Computed values

RPBE on rescaled r2SCAN geometries gives an unsupported Ø 1.5 nm nanowire with [100] axial orientation, made of Os2Al3 (space group I4/mmm, #139) (40 atoms per repeat, as Al24Os16) (remark: functionals differ widely on its moments; its moments gain little, and may vanish with more k-points) a N(E_F) of 0.574 states/(eV atom).
DFT-r2SCAN predicts that F diffusing interstitially in rocksalt tantalum carbide (space group Fm-3m, #225) (path: the lowest for long-range travel) (remark: not checked against measurements) has a lowest eigenvalue of the saddle-point elastic dipole tensor relative to the orientation-averaged ground state (positive for lattice expansion) of 1.5 eV, a ΔP_2 (ΔP_1 ≤ ΔP_2 ≤ ΔP_3), principal values of the saddle-point elastic dipole minus the orientation-averaged ground-state dipole, positive = expansive of 1.5 eV and a highest principal value of the activation elastic dipole tensor (saddle point minus orientation-averaged ground state, positive for expansion) of 2.7 eV.